Computed values

3C-silicon carbide (F-43m, #216), point defect Bi_C, charge +1, no free-carrier scattering, 1e20 defects/cm³ by r2SCAN + T-matrix and Boltzmann transport (remark: this method missed its lab check on dopants that give free carriers) => phonon thermal conductivity at room temperature with the defect's mass mismatch but unchanged force constants 162 W/mK
ZnInGaO4 (indium gallium zinc oxide) (R3m, #160), point defect Cr_Zn, ordered model, charge +2, 2 unpaired electrons, no free-carrier scattering, 1e20 defects/cm³, averaged over directions by HSE06 (partly with r2SCAN force constants) + T-matrix and Boltzmann transport (remark: the same calculation in r2SCAN missed its lab check on dopants that give free carriers; the defect's scattering is probably a little low; leaves out scattering by the defect's spin or reorientation; the real, disordered material conducts heat much less well) => κ_lat at room temperature with the defect modeled as a pure force-constant perturbation 21.3 W/mK
C (Fd-3m), Ru on C's site, neutral, 1e20 defects/cm³ by HSE06 (partly with r2SCAN force constants) + T-matrix and Boltzmann transport (remark: the same calculation in r2SCAN missed its lab check; from a small supercell, whose images affect the defect strongly) => lattice thermal conductivity (T = 300 K, boundary mean free path Λ_b = 20 nm) 64.8 W/mK, lattice thermal conductivity (T = 300 K, boundary mean free path Λ_b = 100 nm) 181 W/mK, lattice thermal conductivity (T = 300 K, boundary mean free path Λ_b = 1000 nm) 352 W/mK
zinc blende gallium phosphide (F-43m, #216), point defect Cu_Ga, charge -2, no free-carrier scattering, 1e20 defects/cm³ by HSE06 (partly with r2SCAN force constants) + T-matrix and Boltzmann transport (remark: the same calculation in r2SCAN missed its lab check on dopants that give free carriers; the defect's scattering is probably a little low; the change in the bonds probably reaches beyond the atoms calculated) => lattice thermal conductivity (T = 300 K, boundary mean free path Λ_b = 20 nm) 7.36 W/mK, lattice thermal conductivity (T = 300 K, boundary mean free path Λ_b = 100 nm) 18.7 W/mK, lattice thermal conductivity (T = 300 K, boundary mean free path Λ_b = 1000 nm) 46.0 W/mK
alpha-Al2O3 (R-3c), Ge on Al's site, charge -1, no free-carrier scattering, 1e20 defects/cm³, averaged over directions by PBEsol (partly with r2SCAN force constants) + T-matrix and Boltzmann transport (remark: the same calculation in r2SCAN missed its lab check on dopants that give free carriers; the defect's scattering is probably a little low) => lattice thermal conductivity (T = 300 K, boundary mean free path Λ_b = 20 nm) 10.3 W/mK, lattice thermal conductivity (T = 300 K, boundary mean free path Λ_b = 100 nm) 15.6 W/mK, lattice thermal conductivity (T = 300 K, boundary mean free path Λ_b = 1000 nm) 22.2 W/mK
bixbyite indium oxide, point defect Cu_In, S6-symmetric In site, charge +2, no free-carrier scattering, 1e20 defects/cm³ by HSE06 (partly with r2SCAN force constants) + T-matrix and Boltzmann transport (remark: the same calculation in r2SCAN missed its lab check on dopants that give free carriers; the defect's scattering is probably a little low) => lattice thermal conductivity (T = 300 K, boundary mean free path Λ_b = 20 nm) 3.50 W/mK, lattice thermal conductivity (T = 300 K, boundary mean free path Λ_b = 100 nm) 5.68 W/mK, lattice thermal conductivity (T = 300 K, boundary mean free path Λ_b = 1000 nm) 9.38 W/mK
cubic boron arsenide, point defect Cu_i, charge +1, no free-carrier scattering, 1e20 defects/cm³ by HSE06 (partly with r2SCAN force constants) + T-matrix and Boltzmann transport (remark: the same calculation in r2SCAN missed its lab check on dopants that give free carriers) => κ_lat at room temperature with defect-induced IFC changes alone (defect mass set to zero) 224 W/mK
wurtzite aluminum nitride (P6_3mc, #186), point defect Li_Al, neutral, 2 unpaired electrons, averaged over directions by r2SCAN + T-matrix and Boltzmann transport (remark: this method missed its lab check; leaves out scattering by the defect's spin or reorientation; the change in the bonds probably reaches beyond the atoms calculated; rough, as its electronic state depends on the k-points) => phononic thermal conductivity at room temperature with 1 × 10¹⁷ defects per cubic centimeter 344 W/mK, phonon heat conductivity for 1 × 10¹⁸ defects per cubic centimetre at room temperature 337 W/mK, phononic thermal conductivity at room temperature with 1 × 10¹⁹ defects per cubic centimetre 283 W/mK, κ_latt(300 K) at a defect concentration of 1×10²⁰ cm⁻³ 140 W/mK, κ_ph (T = 300 K, n_def = 1 × 10²¹ cm⁻³) 43.1 W/mK
m-hafnium oxide, point defect Li_i, charge +1, no free-carrier scattering, 1e20 defects/cm³, axes a < b < c by PBEsol (partly with r2SCAN force constants) + T-matrix and Boltzmann transport (remark: the same calculation in r2SCAN missed its lab check on dopants that give free carriers; the defect's scattering is probably a little low; the host's anharmonic force constants fit less well than usual) => lattice thermal conductivity κ_lat in the [100] direction at room temperature 12.0 W/mK, lattice thermal conductivity along the b axis at room temperature 13.6 W/mK, phonon thermal conductivity normal to the (001) plane at room temperature 10.4 W/mK
c-boron phosphide, point defect As_B, charge +1, 1 unpaired electron, no free-carrier scattering by HSE06 (partly with r2SCAN force constants) + T-matrix and Boltzmann transport (remark: the same calculation in r2SCAN missed its lab check on dopants that give free carriers; leaves out scattering by the defect's spin or reorientation; from a small supercell, whose images affect the defect strongly) => phononic thermal conductivity at room temperature with 1 × 10¹⁷ defects per cubic centimeter 528 W/mK, phonon heat conductivity for 1 × 10¹⁸ defects per cubic centimetre at room temperature 488 W/mK, phononic thermal conductivity at room temperature with 1 × 10¹⁹ defects per cubic centimetre 357 W/mK, κ_latt(300 K) at a defect concentration of 1×10²⁰ cm⁻³ 160 W/mK, κ_ph (T = 300 K, n_def = 1 × 10²¹ cm⁻³) 50.9 W/mK
MgO (magnesium oxide) (Fm-3m, #225), point defect C_Mg, charge -2, 2 unpaired electrons, C relaxed off the site, like an interstitial beside a vacancy, no free-carrier scattering by r2SCAN + T-matrix and Boltzmann transport (remark: this method missed its lab check on dopants that give free carriers; the defect's scattering is probably a little low; leaves out scattering by the defect's spin or reorientation) => phononic thermal conductivity at room temperature with 1 × 10¹⁷ defects per cubic centimeter 53.7 W/mK, phonon heat conductivity for 1 × 10¹⁸ defects per cubic centimetre at room temperature 53.3 W/mK, phononic thermal conductivity at room temperature with 1 × 10¹⁹ defects per cubic centimetre 49.5 W/mK, κ_latt(300 K) at a defect concentration of 1×10²⁰ cm⁻³ 32.0 W/mK, κ_ph (T = 300 K, n_def = 1 × 10²¹ cm⁻³) 11.7 W/mK
BN (F-43m), C on B's site, charge -1, C relaxed off the site, no free-carrier scattering, 1e20 defects/cm³ by r2SCAN + T-matrix and Boltzmann transport (remark: this method missed its lab check on dopants that give free carriers) => phonon thermal conductivity at room temperature with the defect's mass mismatch but unchanged force constants 811 W/mK
monoclinic gallium oxide, point defect As_Ga, octahedral Ga site, neutral, 1e20 defects/cm³, averaged over directions by PBEsol (partly with r2SCAN force constants) + T-matrix and Boltzmann transport (remark: the same calculation in r2SCAN missed its lab check) => phonon thermal conductivity at room temperature with the defect's mass mismatch but unchanged force constants 17.0 W/mK, κ_lat at room temperature with the defect modeled as a pure force-constant perturbation 15.5 W/mK
zinc blende indium phosphide, point defect S_P, charge +1, no free-carrier scattering by r2SCAN + T-matrix and Boltzmann transport (remark: this method missed its lab check on dopants that give free carriers; the defect's scattering is probably a little low) => phononic thermal conductivity at room temperature with 1 × 10¹⁷ defects per cubic centimeter 64.2 W/mK, phonon heat conductivity for 1 × 10¹⁸ defects per cubic centimetre at room temperature 63.9 W/mK, phononic thermal conductivity at room temperature with 1 × 10¹⁹ defects per cubic centimetre 61.0 W/mK, κ_latt(300 K) at a defect concentration of 1×10²⁰ cm⁻³ 45.7 W/mK, κ_ph (T = 300 K, n_def = 1 × 10²¹ cm⁻³) 22.5 W/mK
β-silicon nitride (P6_3/m, #176), point defect B_Si, charge -1, no free-carrier scattering, 1e20 defects/cm³ by r2SCAN + T-matrix and Boltzmann transport (remark: this method missed its lab check on dopants that give free carriers; the defect's scattering is probably a little low; this method makes the pure crystal's conductivity far too high) => lattice thermal conductivity perpendicular to the c axis at room temperature 123 W/mK, lattice thermal conductivity along the c axis at room temperature 266 W/mK
AlSb (aluminum antimonide) (F-43m, #216), point defect B_Sb, charge -2, no free-carrier scattering, 1e20 defects/cm³ by HSE06 (partly with r2SCAN force constants) + T-matrix and Boltzmann transport (remark: the same calculation in r2SCAN missed its lab check on dopants that give free carriers) => phonon thermal conductivity at room temperature with the defect's mass mismatch but unchanged force constants 33.8 W/mK